Simulation summary

formula & symmetry & method & E_form [eV per atom] \\
\hline
Bi2Ge2Se7 & C2/m & DFT (PBEsol) & -0.07 \\
ScPrSb & No. 139 & PET-OMat-S (machine-learned potential) & -0.86 \\